CoW (Pm-3m) / GGA-PBEsol (remark: not the ground state) / V/N: 13.1 Å³/atom
C$_{5}$H$_{5}$FIN (P2$_{1}$/m, monoclinic) / PET-MAD-S 1.6+D3(BJ) (machine-learned potential) (remark: doubtful: it relaxed to a cell whose proportions differ from the given one's by over 8%) / V/N: 13.6 Å³/atom
AgAuAl$_{2}$O$_{4}$ (P$\bar{6}$m2, hexagonal) / RPA@r2SCAN / E$_{form}$: -2.17 eV atom⁻¹
C6H12S2 (P-1) / HSE06+D3 / V/N: 10.2 Å³/atom
C$_{4}$O$_{2}$Se$_{4}$ (P2$_{1}$/c, monoclinic) / rVV10 / V/N: 18.8 Å³/atom
Ta$_{2}$Cr$_{3}$ (I4/mmm, tetragonal) / LAK (remark: doubtful: it includes the strain energy of another functional's geometry) / E$_{form}$: 0.35 eV atom⁻¹
Au$_{6}$In$_{5}$Bi (R32, rhombohedral), uniaxial [1$\bar{1}$00] strain of +4.5%, laterally clamped / r²SCAN / average nearest-neighbor distance ⟨d$_{NN}$⟩: 2.826 Å / shortest bond length from Bi to its first coordination sphere: 3.021 Å / distance from bismuth to the furthest atom in its first coordination sphere: 3.054 Å
Cs$_{2}$MnF$_{4}$ (I4/mmm, tetragonal) / GGA-PBEsol / Θ$_{D}$ (elastic): 213.7 K
C$_{6}$H$_{6}$BFO$_{2}$ (P2$_{1}$/c, monoclinic) / BLYP+D3(BJ) / electron band mass: 3.11 mₑ
NaHSe (P2$_{1}$/m, monoclinic), applied [001]–[010] shear of +0.75% / GLLB-SC / electron band mass: 0.35 mₑ
K5H4F (R-3m) / vdW-DF3-opt2 / computed smallest direct gap: 3.579 eV
LaPd2Sb (Fm-3m) / GW (G0W0 from PBEsol) / electronic DOS in a window of about ±0.2 eV centered on the Fermi energy: 0.313 states/eV per atom / mean carrier speed at the Fermi energy: 6.192 10⁵ m/s
CaMgNiGa2 (P4/mmm), at 6 GPa / HSE / computed band-gap energy: 0.00 eV
V$_{3}$S$_{2}$Te$_{4}$ (P3m1, trigonal) / r2SCAN+rVV10 / net magnetic moment μ: 0.35 μB per atom
COS (R3m, rhombohedral) / vdW-DF2 / stiffness matrix element C33: 35.38 GPa / stiffness matrix element C44: 2.23 GPa / Poisson's ratio from the Hill-averaged bulk and shear moduli: 0.298
PdAs2O6 (P-31m) / r²SCAN / V/N: 10.5 Å³/atom